| crystal | space group | system | method | remark | result |
|---|---|---|---|---|---|
| rocksalt titanium nitride | - | O on the N site (ON), 1 out of 16 | PBE | - | cell length a 4.254 Å; average distance from the dopant site to its 6 nearest neighbors 2.227 Å; atomic volume change ΔΩ/Ω$_0$ 0.377 % |
| Ge1 Hf2 Si1 V2 | P4mm | neutral vanadium self-interstitial, 24-atom supercell | PBE | - | density of states within about 0.4 eV of the Fermi energy 0.567 states/eV per atom |
| In1 Li3 | I4/mmm | neutral Li-site vacancy (VLi) (site 1 of 2), 32-atom supercell | PBE | - | density of states within about 0.4 eV of the Fermi energy 0.404 states/eV per atom |
| ferroelectric sodium nitrite | - | Se on the N site (SeN), 1 out of 8 | WC | - | total spin moment m$_s$ of the cell 1 Bohr magnetons; maximum site-projected spin moment 0.239 Bohr magnetons |
| LuScSi2O7 | C2 | Cd substituting for Sc, 1 in 4 | r2SCAN | - | total spin moment m$_s$ of the cell 1 Bohr magnetons; maximum site-projected spin moment 0.125 Bohr magnetons |
| Mg2SiSe6S | R3 | - | PBE+D3(BJ) | - | m$_e$* 1.20 m0 |
| FeB-type YPt | Pnma | (010) surface, 9.0 Å film | PBE | doubtful: it includes the strain energy of another functional's geometry | surface energy γ 1.32 J m⁻² |
| Mo3 Re1 S8 | Pmm2 | neutral Mo-site vacancy (VMo) (site 2 of 3), 24-atom cell, μ$_i$ = μ$_i$(pure element) | PBE+D3(BJ) | - | E$_{form}$ 4.68 eV |